ωB97X-D3(BJ) predicts that the product complex of the gas-phase protolysis MoO2(acac)2 + HI → MoO2(acac)I + Hacac (singlet; Hacac: acetylacetone (enol), acac: acetylacetonate) has a r_H–O (bond formed during the reaction) of 1.00 Å and a H–O Mayer BO (bond made in the reaction) of 0.89.
ωB97X-D3(BJ) gives the transition state of the gas-phase protolysis Si(NH2)(OCH3)3 + NH3 → Si(NH2)2(OCH3)2 + CH3OH (singlet path) an interatomic distance R(H-O) of the incipient bond of 1.24 Å and a Mayer's bond order for the nascent hydrogen-oxygen bond of 0.43.